{"compound": "NaLi5B2N4", "space_group": "P2/m", "method": "derived from the RPA on formation and cohesion (on PBEsol's orbitals)", "RPA formation energy per N atom [eV]": -2.53}